DFT results

1. (01-12)-oriented Hf₂GaNTe₂ surface (P-3m1): r²SCAN (remark: perhaps lowered by a distortion) surface energy γ 0.10 J/m^2
2. (001)-oriented Ga₂TaSi surface (I4/mmm): r²SCAN surface energy γ 0.53 J/m^2